Simulation summary

formula & symmetry & case & theory & remark & result \\
\hline
tetragonal germanium dioxide & - & complex formed by Ga substituting for Ge and Ga substituting for Ge (GaGe–GaGe), in its lowest form at each charge & HSEsol & the supercell may bias an open shell's anisotropy; not checked against measurements & rate of change of the formation energy with equibiaxial tensile strain in (001), charge -1, Fermi level at the top of the valence band -114 meV/%; formation energy change per unit tensile strain under [100] uniaxial stress, q = -1, E$_{F}$ at the valence band maximum -30 meV/% \\
Cu$_{2}$O (cuprous oxide) & Pn$\bar{3}$m, #224 & complex formed by an interstitial H atom and Na substituting for Cu (H$_{\mathrm{i}}$–Na$_{\mathrm{Cu}}$), in its lowest form at each charge & HSE06 & not checked against measurements & lowest (most negative or least positive) strain derivative of the formation energy among defect orientations, (001) biaxial tension, charge state +1, Fermi level at the valence band maximum -55 meV/%; upper bound over defect orientations of the formation energy change per unit tensile biaxial strain in the (001) plane, charge +1, Fermi level at VBM -7 meV/%; strain derivative of the defect formation energy for uniaxial stress along [110] (tensile strain positive), charge state +1, E$_{F}$ at the VBM, minimum over defect orientations -39 meV/%; maximum strain derivative of the defect formation energy over orientations, uniaxial tension along [110], charge state +1, Fermi level at the VBM 2 meV/% \\
HfZrO4 & Pc & La on Zr's site next to a vacancy of O, an ordered alloy, in its lowest form at each charge & r2SCAN & the supercell may bias an open shell's anisotropy; not checked against measurements & dE_f/dε for biaxial strain in the (001) plane, tension positive, q = 0 -131 meV/%; strain coefficient of the formation energy for uniaxial stress along [100], tension positive, charge state q = 0 -40 meV/% \\
cubic Y2O3 & Ia-3 & vanadium (V, which isn't a vacancy) on Y's site, in its lowest form at each charge & DD-r2SCAN & the supercell may bias an open shell's anisotropy; not checked against measurements & rate of change of the formation energy with equibiaxial tensile strain in (001), charge -1, Fermi level at the top of the valence band 46 meV/%; strain derivative of the defect formation energy for uniaxial stress along [110] (tensile strain positive), charge state -1, E$_{F}$ at the VBM, minimum over defect orientations 6 meV/%; maximum strain derivative of the defect formation energy over orientations, uniaxial tension along [110], charge state -1, Fermi level at the VBM 31 meV/% \\